{"compound": "CaCoIr₂Ga₄", "space_group": "R3̄m, rhombohedral", "method": "r2SCAN", "field gradient's asymmetry (Ca)": 0.16}